Simulation summary

a-In-Zn-O (cation ratio In:Zn = 2:1), O atom (bonded to 2 In and 1 Zn; 3.56 Å from the defect) at interstitial H (charge +1; as a hydroxyl; nearest metals In at 2.6 Å, In at 2.7 Å, In at 2.7 Å, Zn at 2.8 Å and In at 2.9 Å) by LAK on r2SCAN geometries (remark: such values missed their lab check; a learned potential made the glass; includes a lasting rearrangement of the glass) -> quadrupole coupling C_Q of ¹⁷O 4.04 MHz